First-principles data

r²SCAN+rVV10 predicts that ThTiBr8 [P-43m] has a density of 3.46 g/cc, an E_hull (compound itself excluded from the hull) of 208 meV/atom and an atomisation energy per atom of 3.76 eV per atom.

r²SCAN+rVV10 predicts that HgCd2Br6 [C2/m] has a density of 5.75 g/cc, an E_hull (compound itself excluded from the hull) of 8 meV/atom and an atomisation energy per atom of 2.24 eV per atom.